Simulation summary

CoNbSi [Pnma], r2SCAN-relaxed structure, b < a < c by HSE06 -> mean Fermi velocity 3.47 ×10⁵ m/s
MnP-type PW [Pnma], r2SCAN-relaxed structure, b < a < c by LAK -> mean Fermi velocity 4.87 ×10⁵ m/s
O4Pd3Sr [Pm-3n], geometry optimized at the r²SCAN level by r²SCAN+SOC (remark: it has a gap, or nearly one, in some functional, so may be no metal) -> mean Fermi velocity 1.79 ×10⁵ m/s
Al4Ca [I4/mmm], r2SCAN structure by LAK -> mean Fermi velocity 8.51 ×10⁵ m/s
Au5Sr [P6/mmm], geometry optimized at the r²SCAN level by PBEsol -> mean Fermi velocity 9.51 ×10⁵ m/s
H2Li2Pt [Immm], r2SCAN-optimized geometry with lattice parameters a < b < c by HSE06 -> mean Fermi velocity 12.1 ×10⁵ m/s
Ge2InLa2 [P4/mbm], geometry optimized at the r²SCAN level by r2SCAN -> mean Fermi velocity 4.79 ×10⁵ m/s
SrPtIn [Pnma], r2SCAN structure, axes b < a < c by r2SCAN -> mean Fermi velocity 5.89 ×10⁵ m/s